{"formula": "Gd₆PdGa₃", "sg": "Cm", "xc": "r2SCAN", "mass per unit volume [g/cm³]": 7.98, "E_hull (compound itself excluded from the hull) [meV atom⁻¹]": 38, "atomization energy per atom [eV per atom]": 4.25, "electronic DOS g(EF) [per eV per atom]": 0.63}
{"formula": "dicopper oxide (Cu₂O)", "sg": "Fd-3m", "xc": "r2SCAN", "mass per unit volume [g/cm³]": 3.24, "atomization energy per atom [eV per atom]": 3.82, "expt.": "Cu2O (Pn-3m): cohesive energy = 1094.4 kJ/mol (298 K); Cu2O (cubic, Pn-3m): density = 6 g/cm³ (298 K)"}